formula & symmetry & method & wavenumber of the lowest-lying q = 0 optical phonon computed with an ML potential (negative for an unstable mode) [cm⁻¹] & highest Γ-point phonon frequency without LO-TO splitting (machine-learning potential) [cm⁻¹] & minimum phonon frequency over cell-doubling q-points with a machine-learned interatomic potential (negative values denote imaginary frequencies) [cm⁻¹] & wavenumber of the largest imaginary mode from a machine-learned force field (written as negative, 0 if absent) [cm⁻¹] & upper limit of the phonon spectrum predicted by an ML potential [cm⁻¹] & average phonon frequency from a machine-learning interatomic potential [cm⁻¹] \\
\hline
monoclinic ZnAl$_{2}$SnO$_{6}$ & Cm, monoclinic & PET-MAD, harmonic, on a structure that the potential relaxed and DFT didn't & 42 & 817 & 21 & 0 & 817 & 417 \\
tetragonal LuGaO & P4/nmm, tetragonal & PET-MAD, harmonic, on a structure that the potential relaxed and DFT didn't & 48 & 570 & 29 & 0 & 625 & 222 \\
monoclinic Ca$_{2}$Gd$_{2}$O$_{5}$ & C2/m, monoclinic & PET-OMat, harmonic, on a structure that the potential relaxed and DFT didn't & 18 & 547 & 11 & 0 & 579 & 270 \\
tetragonal Sc$_{4}$MoN$_{4}$ & P4/nmm, tetragonal & PET-OMat, harmonic, on a structure that the potential relaxed and DFT didn't & 20 & 611 & 10 & 0 & 619 & 344 \\
orthorhombic Te$_{2}$S & Pmc2$_{1}$, orthorhombic & PET-MAD, harmonic, on a structure that the potential relaxed and DFT didn't & 30 & 283 & 23 & 0 & 293 & 122 \\
orthorhombic BaNb$_{2}$Co$_{2}$As$_{4}$ & Pmna, orthorhombic & PET-OMat, harmonic, on a structure that the potential relaxed and DFT didn't & 36 & 285 & 23 & 0 & 285 & 158 \\
monoclinic Ba$_{3}$WInP$_{4}$ & C2/c, monoclinic & PET-MAD, harmonic, on a structure that the potential relaxed and DFT didn't & 22 & 441 & 12 & 0 & 443 & 159 \\
triclinic PmScSiO$_{5}$ & P$\bar{1}$, triclinic & PET-OMat, harmonic, on a structure that the potential relaxed and DFT didn't & 86 & 906 & 39 & 0 & 981 & 398 \\